Simulation summary

Crystal	Space group	System	Theory	Remark	Calculated band gap [eV]	measured
YSeF	P6$_{3}$/mmc	-	HSE06 hybrid DFT	-	2.68	-
RhCo4Ga5	P4/mmm	(110) surface, 6.1 Å film	HSE06 hybrid DFT	-	0.00	-
CuGe$_{2}$P$_{3}$	Imm2	-	r2SCAN+rVV10	-	0.00	CuGe2P3 (phase not stated): band gap 0.9 eV (298 K)
Cs$_{4}$CrSe$_{2}$S$_{2}$	C2	-	HSE06 hybrid DFT	-	2.12	-
YAg$_{2}$In	-	(110)-oriented film, ~10 Å thick, outermost Ag replaced by Au	HSE06 hybrid DFT	-	0.00	-
Ir$_{4}$SbAs$_{3}$Te$_{4}$	P1	-	HSE06 hybrid DFT	-	1.29	-
LiMgH$_{3}$ (11$\bar{2}$0) surface	R$\bar{3}$	5.0 Å thick film	HSE06 hybrid DFT	-	3.85	-
Ni$_{3}$GeSe$_{4}$ (100) surface	I$\bar{4}$2m	5.4 Å thick film	PBEsol+DMFT	-	0.00	-
CsInVCl$_{6}$ (11$\bar{2}$0) surface	P312	6.5 Å thick film	HISS	not the ground state	3.42	-
CoAgCu$_{5}$ (11$\bar{2}$0) surface	R3m	5.2 Å thick film	r2SCAN meta-GGA	-	0.00	-
half-Heusler LiGaSi (110) surface	-	16.4 Å thick film	DFT-LDA	-	0.00	-
(10-10)-oriented trigonal Fr2ThI6 surface	P-3m1	14.5 Å thick layer	GGA-PBEsol	-	3.14	-
ordered OsSbTe$_{0.75}$S$_{0.25}$	P1	-	B3LYP	-	1.91	-
YGe2NbO6	Amm2	(010) surface, 9.3 Å film	HSE06 hybrid DFT	-	3.81	-
CaY$_{2}$O$_{4}$	Fd$\bar{3}$m	-	HSE06 hybrid DFT	-	5.82	-
MnBiS$_{2}$Cl (010) surface	Pnma	5.7 Å thick film	PBEsol+DMFT	not the ground state	1.54	-
SrAg3Ga	I4mm	(100) surface, 7.0 Å film	HISS	-	0.00	-
LaN$_{2}$ (010) surface	C2/c	4.1 Å thick film	HSE06 hybrid DFT	-	0.00	-
Ti6NO	P-31c	-	BEEF-vdW	-	0.00	-
Rh2Zn4GeSi	P-6m2	(11-20) surface, 6.1 Å film	r2SCAN meta-GGA	-	0.00	-
TiPd$_{8}$ (001) surface	I4/mmm	7.7 Å thick film	r2SCAN meta-GGA	-	0.00	-
Li$_{2}$AgAsS$_{4}$ (100) surface	I$\bar{4}$2m	5.5 Å thick film	sX-LDA	-	2.79	-
Sr$_{2}$NF	-	(001)-oriented film, ≈13-Å-thick layer	HISS+SOC	-	1.93	-
LaTiAlGe$_{2}$ (100) surface	I$\bar{4}$m2	10.2 Å thick film	HSE06 hybrid DFT	-	0.00	-